Simulation summary

- short-circuited VN(111)/ZnO(0001)/VN(111) capacitor with a wurtzite film and V-terminated electrodes, 8 cation planes thick, rock-salt VN strained to fit the film, single domain, at the interface that the polarization points toward: r2SCAN+rVV10 (remark: not checked against measurements; an electrode reconstructed; an interface reacted; the film reconstructed here) interfacial separation (outermost film cations to first electrode plane) 2.90 angstrom, vertical buckling in the electrode's terminating layer at the interface 0.08 angstrom, net charge of the nearer electrode half by Bader partitioning, normalised to interface area 10.38 e/nm², mean O Bader charge (outermost O sites of the film) -1.17 e, maximum height of the film's O atoms above its outermost cation plane 1.74 angstrom
- a shorted capacitor of tetragonal (P4mm) PbZr0.5Ti0.5O3 (001) between Ru(0001) electrodes, 11 cation planes thick, ending in PbO, ordered alloy, hcp Ru strained to fit the film, single domain, at the interface that the polarization points toward: r2SCAN+rVV10 (remark: not checked against measurements; an interface reacted) interfacial separation (outermost film cations to first electrode plane) 2.63 angstrom, vertical buckling in the electrode's terminating layer at the interface 0.07 angstrom, net charge of the nearer electrode half by Bader partitioning, normalised to interface area -1.05 e/nm², mean O Bader charge (outermost O sites of the film) -1.19 e, maximum height of the film's O atoms above its outermost cation plane -0.55 angstrom
- orthorhombic (Pca2_1) ZrO2(001) ferroelectric capacitor with Mo(110) electrodes at zero bias, 8 cation planes thick, bcc Mo strained to fit the film, abrupt single-domain model, polarization counted from cubic fluorite, with 1/2 O added and 1/2 H added for each outermost cation at its top interface, polarized toward the top interface, at the interface that the polarization points toward: r2SCAN+rVV10 (remark: not checked against measurements) interfacial separation (outermost film cations to first electrode plane) 2.74 angstrom, vertical buckling in the electrode's terminating layer at the interface 0.28 angstrom, net charge of the nearer electrode half by Bader partitioning, normalised to interface area 4.92 e/nm², mean H Bader charge (outermost H sites of the film) -0.44 e, mean O Bader charge (outermost O sites of the film) -1.25 e, maximum height of the film's H atoms above its outermost cation plane 2.19 angstrom
- orthorhombic (Pca2_1) HfO2(001) ferroelectric capacitor with Mo(110) electrodes at zero bias, 8 cation planes thick, bcc Mo strained to fit the film, abrupt single-domain model, polarization counted from cubic fluorite, with 1 O removed for each outermost cation at its top interface, polarized away from the top interface, at the interface that the polarization points toward: r2SCAN+rVV10 (remark: not checked against measurements) interfacial separation (outermost film cations to first electrode plane) 2.56 angstrom, vertical buckling in the electrode's terminating layer at the interface 0.40 angstrom, net charge of the nearer electrode half by Bader partitioning, normalised to interface area -0.23 e/nm², mean O Bader charge (outermost O sites of the film) -1.26 e, maximum height of the film's O atoms above its outermost cation plane 0.84 angstrom
- a shorted capacitor of wurtzite Al0.67Sc0.33N (0001) on Mo(110) and under Ti-ended TiN(111), 8 cation planes thick, ordered alloy with zigzag chains of the rarer cation, bcc Mo and rock-salt TiN strained to fit the film, abrupt single-domain model, polarized toward the top interface, at the interface that the polarization points away from: r2SCAN+rVV10 (remark: not checked against measurements; the top electrode is strained by up to 5.6%) interfacial separation (outermost film cations to first electrode plane) 2.55 angstrom, vertical buckling in the electrode's terminating layer at the interface 0.28 angstrom, net charge of the nearer electrode half by Bader partitioning, normalised to interface area 3.39 e/nm², mean N Bader charge (outermost N sites of the film) -2.01 e, maximum height of the film's N atoms above its outermost cation plane 0.87 angstrom
- shorted capacitor of tetragonal (P42/nmc) Hf0.5Zr0.5O2 (100) between O-ended RuO2(100) electrodes, 8 cation planes thick, ordered alloy, clamped to the polar phase's lattice, pseudocubic indices, fourfold axis in the plane along the polar phase's long axis, rutile RuO2 strained to fit the film, abrupt single-domain model, at the wider of its two interfaces: r2SCAN+rVV10 (remark: not checked against measurements; an electrode reconstructed; the film reconstructed here) interfacial separation (outermost film cations to first electrode plane) 1.66 angstrom, vertical buckling in the electrode's terminating layer at the interface 0.45 angstrom, net charge of the nearer electrode half by Bader partitioning, normalised to interface area -1.32 e/nm², mean O Bader charge (outermost O sites of the film) -1.13 e, maximum height of the film's O atoms above its outermost cation plane 1.12 angstrom
- short-circuited Mo(110)/wurtzite Al0.67Sc0.33N(0001)/Mo(110) capacitor, 8 cation planes thick, ordered alloy with zigzag chains of the rarer cation, bcc Mo strained to fit the film, abrupt single-domain model, with 1/3 H added for each outermost cation at its top interface, polarized toward the top interface, at the interface that the polarization points toward: r2SCAN+rVV10 (remark: not checked against measurements) interfacial separation (outermost film cations to first electrode plane) 2.68 angstrom, vertical buckling in the electrode's terminating layer at the interface 0.29 angstrom, net charge of the nearer electrode half by Bader partitioning, normalised to interface area -1.30 e/nm², mean H Bader charge (outermost H sites of the film) -0.53 e, mean N Bader charge (outermost N sites of the film) -2.21 e, maximum height of the film's H atoms above its outermost cation plane 1.72 angstrom
- a shorted capacitor of tetragonal (P4mm) PbZr0.5Ti0.5O3 (001) between Ir(001) electrodes, 17 cation planes thick, ending in (Zr,Ti)O2, ordered alloy, fcc Ir strained to fit the film, abrupt single-domain model, at the interface that the polarization points away from: r2SCAN+rVV10 (remark: not checked against measurements) interfacial separation (outermost film cations to first electrode plane) 2.29 angstrom, vertical buckling in the electrode's terminating layer at the interface 0.00 angstrom, net charge of the nearer electrode half by Bader partitioning, normalised to interface area 1.49 e/nm², mean O Bader charge (outermost O sites of the film) -1.14 e, maximum height of the film's O atoms above its outermost cation plane 0.25 angstrom
- MFM capacitor of tetragonal (P4mm) PbZr0.5Ti0.5O3 (001) with its Ir-terminated IrAl(001) top and bottom electrodes shorted, 16 cation planes thick, ending in (Zr,Ti)O2 below and PbO above, ordered alloy, CsCl-type IrAl strained to fit the film, abrupt single-domain model, polarized toward the top interface, at the interface that the polarization points away from: r2SCAN+rVV10 (remark: not checked against measurements; the electrode is strained by up to 5.7%) interfacial separation (outermost film cations to first electrode plane) 2.39 angstrom, vertical buckling in the electrode's terminating layer at the interface 0.01 angstrom, net charge of the nearer electrode half by Bader partitioning, normalised to interface area 2.51 e/nm², mean O Bader charge (outermost O sites of the film) -1.17 e, maximum height of the film's O atoms above its outermost cation plane 0.34 angstrom